DFT results

HSE06 run on monoclinic AuNi₂Zn [C2/m, No. 12] (remark: doubtful: the cell isn't fully relaxed) finished: density of states within about 0.4 eV of the Fermi level = 0.280 states/eV per atom, spin polarisation near the Fermi level = -19.87 %, largest spin moment on one atom = 0.843 μB
OFR2 run on orthorhombic Ni₃PdV₂ [Pmm2, No. 25] finished: density of states within about 0.4 eV of the Fermi level = 0.845 states/eV per atom
OFR2 run on tetragonal Co₂PdPt [P4/mmm, No. 123] finished: density of states within about 0.4 eV of the Fermi level = 1.013 states/eV per atom, spin polarisation near the Fermi level = -62.74 %, largest spin moment on one atom = 1.930 μB
TM run on tetragonal Pd₄Ru₂Sc₃Zr₃ [I4/mmm, No. 139], -1.6% biaxial strain in the (110) plane finished: density of states within about 0.4 eV of the Fermi level = 0.692 states/eV per atom
PBEsol run on monoclinic Ag₄GeS₄Se₂Si [Cm, No. 8] finished: density of states within about 0.4 eV of the Fermi level = 0.103 states/eV per atom, highest zone-centre vibration of the computed cell = 539.7 cm⁻¹, energy of mixing from Ag4SiGeSe6 and Ag4SiGeS6 in the Cm structure = -14.28 meV/atom
r2SCAN+SOC run on trigonal HfRh₉V₂ [P3̄m1, No. 164] finished: density of states within about 0.4 eV of the Fermi level = 0.676 states/eV per atom, energy of mixing from VRh3 and HfRh3 in the Pm-3m structure = 8.172 meV/atom
r²SCAN run on Nb2Pd3Pt3 [C222] finished: density of states within about 0.4 eV of the Fermi level = 0.491 states/eV per atom, highest zone-centre vibration of the computed cell = 212.4 cm⁻¹, energy of mixing from NbPd3 and NbPt3 in the I4/mmm structure = -17.94 meV/atom
LDA run on tetragonal AuCuIn₄Sc₆ [I4/mmm, No. 139] finished: density of states within about 0.4 eV of the Fermi level = 0.870 states/eV per atom